Simulation summary

the reaction cyclo[C(CH2)CCCHCH]* → cyclo[C(CH)CCCHCH]* + H* on Al-terminated D023-ZrAl3(110) by harmonic transition-state theory on r2SCAN+rVV10//rev-vdW-DF2 (remark: the same calculation in rev-vdW-DF2 missed its lab check on barriers) -> log10 k_f(200 °C) in s⁻¹ -0.1, log10 k_f(300 °C) in s⁻¹ 2.2, log10 k_f(400 °C) in s⁻¹ 3.9, log10 of the reverse rate coefficient in s⁻¹ per surface site at 300 °C, for unit coverages of the reacting species 2.7
clean Ir(111), band of the C-O stretch of CO bonded to three Ir (one mode per cell) at the reacting site after the step CoCp(CO)2 → Co(C5H5)(CO)* + CO*, 1.0 nm² per periodic cell by rev-vdW-DF2 (remark: such values missed their lab check in r2SCAN+rVV10; the product may have lower forms) -> harmonic frequency 1680 1/cm
Rh(CH2CHCH2)3* → Rh(CH2CHCH2)2* + CH2CHCH2* on Rh(111) with 1.9 CH2CHCH2/nm² preadsorbed, slab cell with a surface area of 1.57 nm² by harmonic transition-state theory on optB88-vdW//rev-vdW-DF2 (remark: the same calculation in rev-vdW-DF2 missed its lab check on clean surfaces' barriers; the barrier may be far too high, as the path may not begin at the reactant's lowest pose; any barrier to entering the layer is left out; DFT didn't follow the whole path; may be too fast, as any rise to the separated fragments isn't counted) -> log10 of the probability of reaction per impinging gas molecule at 300 °C, provided the layer does not block it 0.0
periclase (MgO), Hf dopant on a Mg site, charge +1, spin 1/2, about D4h symmetry, nucleus: Hf with 6 O at 2.08 to 2.17 Å, part of the defect and with the most spin by HSE06 (remark: hardly checked against measurements for such a metal; the orbital term is left out, and may be large; the isotropic part lacks core polarization) -> isotropic hyperfine coupling constant of ¹⁷⁷Hf -102 MHz, dipolar ¹⁷⁷Hf hyperfine coupling constant T (A∥ = a_iso + 2T) -18.1 MHz
the reactant complex of the gas-phase ligand exchange NbCp(CO)4 + AlCl3 → NbCl(CO)4 + AlCpCl2, singlet by ωB97X-D3(BJ) -> r_Al–C (bond formed during the reaction) 4.23 Å, MBO of the Al–C bond that forms in the reaction 0.00
reaction CH3C* → CH3* + C* on Al/Cu-terminated η2-CuAl(001) (axes b < c < a) by harmonic transition-state theory on rev-vdW-DF2 (remark: this method missed its lab check on barriers) -> log10 k_f(200 °C) in s⁻¹ -5.8, log10 k_f(300 °C) in s⁻¹ -2.5, log10 k_f(400 °C) in s⁻¹ -0.2, log10 of the reverse rate coefficient in s⁻¹ per surface site at 300 °C, for unit coverages of the reacting species -1.3
(001)-oriented tetragonal P4mm PbTiO3 sandwiched between a SrO-terminated SrRuO3(001) bottom electrode and a SrO-terminated SrVO3(001) top electrode, electrodes shorted, 17 cation planes thick, ending in TiO2, cubic perovskite SrRuO3 and cubic perovskite SrVO3 strained to fit the film, abrupt single-domain model, polarized away from the top interface by r2SCAN+rVV10 (remark: not checked against measurements; carriers spilled into the film in r2SCAN+rVV10, so barriers and fields reflect a pinned band edge, not the interface) -> fraction of the bulk out-of-plane polarization retained at the center of the film 68 %
monoclinic HfO2 (P21/c), Ba on Hf's site next to Nb on Hf's site, in its lowest form at each charge by HSE06 (remark: the supercell may bias an open shell's anisotropy; not checked against measurements) -> formation energy shift per percent of tensile biaxial (001) strain, q = -2, at E_F = E_V -421 meV/%, dE^f/dε under [100] uniaxial tension, charge state -2, E_F = E_V -189 meV/%
tungsten substituted for aluminum at the coincidence interface of NiAl(110) and oxygen-terminated alpha-quartz SiO2(0001), A = 1.74 nm² per solute, coincidence lattice of 15:8 surface meshes, azimuthal rotation 30°, SiO2 strained by 2.9% and 0.8% by r2SCAN (remark: not checked against measurements; an idealized interface, with no sites tried inside the SiO2; the partner has distorted) -> min E_seg vs. substitutional solute in bulk NiAl (E_seg < 0: segregation favored) -0.71 eV
adsorbed H2O → adsorbed OH + adsorbed H on Ru(0001) bearing 3.1 Me-amd ligands per nm², 1.59 nm² cell, Me-amd: N,N'-dimethylacetamidinate by harmonic transition-state theory on rev-vdW-DF2 (remark: this method missed its lab check on clean surfaces' barriers; any barrier to entering the layer is left out) -> log10 of the probability of reaction per impinging gas molecule at 300 °C, provided the layer does not block it -2.1
TS2 (Al(OH)2(H2O)-PH2 + H3PO4, Al–P cleavage, AlP cluster model, aq.), 3 further explicit waters, etchant at 1 mol/L, a path on which the metal first binds the new group; at this point: 3 H transfers by B3LYP-D4/C-PCM -> Al–P_LG distance (LG: leaving group) 2.375 Å, magnitude of the imaginary vibrational frequency 652 1/cm
amorphous In-Ga-Zn oxide (In:Ga:Zn = 3:1:1), In atom (bonded to 5 O; 2.64 Å from the defect) at interstitial H (charge +1; as a hydroxyl; nearest metals Ga at 2.4 Å, In at 2.6 Å, In at 2.7 Å, Zn at 2.8 Å and In at 3.0 Å) by HSE06 on r2SCAN geometries (remark: such values missed their lab check, which had only other elements; a learned potential made the glass) -> ¹¹⁵In quadrupolar coupling constant C_Q 292 MHz
wurtzite GaN (P6_3mc), N–H defect pair (N_i–H_i), net magnetization 0 μB (q = +2), 1 μB (q = +1) by r2SCAN (remark: the pair isn't bound at some charges; one charge would lose its carrier to a band; this method missed its lab check) -> transition level ε(2+/+) measured from the VBM -0.37 eV, transition level ε(2+/+) measured down from the CBM 2.74 eV
diffusion of the Ti self-interstitial along the Σ5 (210)[001] symmetric tilt grain boundary in rock-salt TiN by r2SCAN (remark: not checked against measurements) -> migration energy barrier in the [001] direction 0.40 eV, migration energy barrier in the [1-20] direction 2.92 eV, lowest activation energy for migration along the boundary minus that in the bulk 0.25 eV, migration barrier in the easiest direction minus the bulk's, plus the segregation energy -8.01 eV
near-interface V_O plus F for Al2O3 on As-terminated GaAs(001), 1.8 Å inside the amorphous Al2O3 layer from interface 1, the top As-terminated (001) GaAs face by r2SCAN (remark: one site in one model; includes a wider rearrangement of the stack; its depth differs with its charge; not checked against measurements) -> E_b(F) at constant q = -1 (vs. free F atom, E_b > 0 means bound) 6.49 eV, F binding energy relative to the gas-phase atom (positive when bound, E_F midway between the VBM and CBM of GaAs) 5.68 eV, F binding energy E_b (free-atom reference, positive if bound, E_F at the GaAs CBM) 6.11 eV
Pd_6 on clean rutile TiO2(110), energetically preferred 3D or upright adsorption geometry by r2SCAN+rVV10 (remark: depends on the slab's thickness) -> smallest Pd-Pd separation within the cluster 2.48 Å, d_min(O_surf) 2.02 Å, Σq_Bader over the cluster atoms 0.61 e, net spin magnetisation of the cluster by Hirshfeld partitioning 0.0 μB, cluster–support adhesion energy, E_adh (gas-phase cluster fixed in the adsorbed geometry as reference, positive for binding) 6.26 eV
bulk InN (P63mc) in which sulfur occupies 6.25% of the nitrogen positions (impurity density 2.0×10²¹ cm⁻³), periodic dopants in charge state q = 0, undoped lattice parameters from r2SCAN, w/o SOC by LAK on r2SCAN geometries (remark: not checked against measurements) -> Fermi energy measured from the bottom of the conduction band for rigid filling of the undoped host bands with as many electrons 2.016 eV, rigid-band density of states at the Fermi level of the undoped host at the same electron concentration 2.9e+21 per eV per cm³
α-cristobalite SiO2(101) with a single-silanol density of 4.9 nm⁻², loss peak (mostly the O-H stretch of weakly hydrogen-bonded OH bonded to Si; the lower in wavenumber of 2 such) in the infrared difference spectrum (after less before, reacting groups only, field normal to the surface, 20 cm-1 line width) of the step O-HfCl3* + glycol → O-HfCl2(OCH2CH2OH)* + HCl (earlier: HfCl4 binds at O-H and loses Cl as HCl), 1.6 nm² per periodic cell by r2SCAN+rVV10 (remark: not checked against measurements; the product may have lower forms) -> lost infrared intensity, normalised to one cell and quoted for a single line of matching height 14 km/mol
hexagonal La2O3 (P-3m1), Ge on La's site next to Y on La's site, in its lowest form at each charge by HSE06 (remark: not checked against measurements) -> ΔE_f (q = +1, E_F = E_VBM) at a hydrostatic volume change ΔV/V_0 = -1.5% -55 meV, ΔE_f (q = +1, E_F = E_VBM) at a hydrostatic volume change ΔV/V_0 = +1.5% 32 meV, change in defect formation energy at -2% biaxial strain in the (001) plane for charge state +1, with the Fermi level at the VBM -663 meV, change in defect formation energy at +2% biaxial strain in the (001) plane for charge state +1, with the Fermi level at the VBM 564 meV, strain-induced shift in formation energy for charge state q = +1 with E_F at the valence band maximum, uniaxial stress along [100], ε = -1% -23 meV, strain-induced shift in formation energy for charge state q = +1 with E_F at the valence band maximum, uniaxial stress along [100], ε = +1% 57 meV
antiferrodistortive O3SrTi, Ni dopant on a Ti site, net magnetization 0 μB (q = 0), 1 μB (q = -1) by r2SCAN (remark: one charge is never the lowest (negative U); depends on the cell's size; may include a distortion of the host itself; such barriers missed their lab check, and real ones can be far lower) -> nonradiative electron capture barrier in the Marcus approximation, charge state 0 before capture 0.07 eV, hole capture barrier E_b (classical, CCD, initial charge state q = -1) 0.00 eV, Marcus hole-capture barrier, q = -1 0.01 eV
cubic BAs (F-43m), S on As's site, neutral, 1 unpaired electron, 1e20 defects/cm³ by HSE06 (partly with r2SCAN force constants) + T-matrix and Boltzmann transport (remark: the same calculation in r2SCAN missed its lab check; leaves out scattering by the defect's spin or reorientation; from a small supercell, whose images affect the defect strongly; the force constants are rough) -> lattice thermal conductivity κ_L at 200 K 233 W m-1 K-1, lattice thermal conductivity κ_L at 400 K 147 W m-1 K-1, lattice thermal conductivity κ_L at 600 K 118 W m-1 K-1
CoSi2 (Fm-3m), random distribution of Sn on the Si sublattice, 9% of Si sites, equivalent to 5.8 per 100 total lattice sites by PBEsol -> rms displacement u_rms of atoms from their lattice sites 0.09 Å, peak principal strain w.r.t. the perfect crystal of equal volume, any cell, error up to 2 percentage points 0.4 %
zinc-blende Si0.5Ge0.5, Co dopant on a Si site, an ordered alloy, charge -2, spin 3/2, about Td symmetry, nucleus: Ge with 4 Si at 2.39 to 2.41 Å, 6.05 Å from the atom with the most spin, mean of 12 alike by HSE06 -> Voronoi spin population of the atom 0.010 electrons, spin-up minus spin-down s occupation in the atom's PAW sphere 0.002 electrons, p-orbital spin population in the atom's PAW sphere 0.004 electrons
w-AlN, vacancy–Mg defect pair (V_Al–Mg_Al), net magnetization 3 μB (q = -1), 2 μB (q = -2) by HSE06 (remark: the spin is unsure; the pair isn't bound at some charges) -> mass-weighted lattice relaxation ΔQ between the -1 and -2 charge states 1.02 amu^½ Å, maximum ionic displacement between the -1 and -2 charge states 0.10 Å
a bilayer of WSiGeN4 (N-Ge-N-W-N-Si-N from the bottom) on MoSi2N4 in AbBcBbA BaAcAaB stacking, sites lettered from the bottom, anions in capitals, strained to a common lattice by HSE06 on r2SCAN+rVV10 geometries (remark: not checked against measurements) -> vacuum-aligned VBM at Γ (upper-side vacuum) -5.131 eV, contribution of layer 1 from the bottom to the valence band maximum 95 %, contribution of layer 2 from the bottom to the valence band maximum 5 %, vacuum-aligned CBM at K (top-side vacuum reference) -2.990 eV, CBM weight on layer 1 from the bottom 100 %, CBM weight on layer 2 from the bottom 0.00 %
cadmoselite (CdSe), Pt interstitial defect, each chemical potential set to the energy per atom of the pure element by HSE06 (remark: a lower state may be missing; a hybrid suits this metal reservoir poorly; not checked against measurements) -> formation energy ΔE_f with the Fermi level at the center of the bandgap 1.51 eV, most stable charge state with the Fermi level at midgap 0.00 e, defect formation energy ΔH_D,q (q = +2, E_F = E_V) 0.56 eV, defect formation energy ΔH_D,q (q = +1, E_F = E_V) 0.94 eV, defect formation energy ΔH_D,q (q = 0, E_F = E_V) 1.51 eV
boundary diffusion of W along the commensurate (coincidence) Ir(111)/3C-SiC(111) interface, Si termination, lattices matched 4:3 by surface cells, in-plane rotation 30°, SiC lattice strained to fit by 1.9% and 1.9% by PBEsol (remark: the same calculation in r2SCAN missed its lab check; an idealized interface) -> activation energy for migration of the W–vacancy pair on Ir sites along [-101] 3.27 eV, activation energy for migration of the W–vacancy pair on Ir sites along [1-21] 3.27 eV
hydrogen interstitial defect in amorphous In-Ga-Zn oxide of metal composition In:Ga:Zn = 5:1:3, 168-atom model no. 4, E_F = E_CBM, chemical potential from ½H2 by HISS (remark: a learned potential made the glass; the activation energy is too high, to judge by measurements) -> E_form,min + E_mig (long-range), charge +1 0.19 eV
cassiterite (O2Sn), S diffusing interstitially, path: the lowest for long-range travel along one line, charge +2 by r2SCAN (remark: a rival form or path lies close; not checked against measurements) -> minimum eigenvalue of ΔP_ij = P_ij(saddle) − ⟨P_ij(ground state)⟩, averaged over orientations, P being the elastic dipole tensor (positive for expansion) -15.1 eV, intermediate principal value of the saddle-point elastic dipole tensor relative to the orientation-averaged ground state (positive = expansive) -6.5 eV, maximum eigenvalue of the elastic dipole difference P_saddle − ⟨P_gs⟩, with ⟨ ⟩ the average over orientations (positive = expansive) 4.2 eV
Os (P6_3/mmc), substitutional Mn by RPBE on r2SCAN geometries -> atomic magnetic moment of manganese 1.15 μB
amorphous indium gallium zinc oxide with an atomic ratio of In:Ga:Zn = 1:4:1, Ga atom (bonded to 5 O; 3.58 Å from the defect) at an O vacancy holding two H (charge 0; as two H on metals; the missing O was bonded to 1 In, 1 Ga and 1 Zn; nearest metals Ga at 1.7 Å, Zn at 2.1 Å, In at 2.3 Å, Ga at 3.3 Å and Ga at 3.7 Å) by r2SCAN (remark: not checked against measurements; a learned potential made the glass; with the core hole its sign may differ) -> Ga 1s binding energy shift without final-state effects, relative to the Ga average in the defect-free film 0.23 eV, initial-state chemical shift of the Ga 1s XPS binding energy from the same atom's defect-free value 0.12 eV
amorphous indium gallium zinc oxide with an atomic ratio of In:Ga:Zn = 1:3:2, O atom (of those within 4 Å) whose 1s level changes most at an O vacancy holding one H (charge +1) by HSE06 on r2SCAN geometries (remark: such values missed their lab check; a learned potential made the glass; some sites include a lasting rearrangement of the glass) -> mean magnitude of the ¹⁷O quadrupolar coupling constant C_Q over 24 sites 4.30 MHz, ¹⁷O NMR quadrupolar coupling magnitude abs(C_Q), lowest of 24 sites 1.38 MHz, max abs(C_Q) of ¹⁷O over 24 sites 6.61 MHz, standard deviation (1σ) of the magnitude of the ¹⁷O quadrupolar coupling constant C_Q over 24 sites 1.51 MHz, ¹⁷O C_Q magnitude (mean of the 6 sites with 2 Ga and 1 Zn neighbors) 5.28 MHz